Calculated properties

Zr2HfTiO8 (P1), +1% biaxial strain in the (100) plane, other dimensions held by SevenNet-l3i5 (machine-learned potential) => elastic strain energy 2.923 meV per atom, ⟨σ∥⟩ (tension positive) 3.848 GPa
NaY2CuS4 (Cmcm), +1.5% uniaxial strain along [001] by DFT (PBEsol) => elastic strain energy 1.231 meV per atom, longitudinal stress in uniaxial tension (+) or compression (−) 1.262 GPa